rSCAN predicts that monoclinic Ta2Mo2WCrN6 (Cm) has a density of states within about 0.4 eV of the Fermi energy of 0.393 states/eV per atom.
HSE06 predicts that a neutral Cr vacancy defect in rhombohedral Hf2WCr3 (R-3m) (cell size N_atoms = 24) has a density of states within about 0.4 eV of the Fermi energy of 0.642 states/eV per atom.